{"formula": "Au₅Ba₃Mg", "sg": "Pmmn, #59", "case": "element: Au", "xc": "r2SCAN meta-GGA", "quadrupole splitting of ¹⁹⁷Au [mm/s]": 3.46}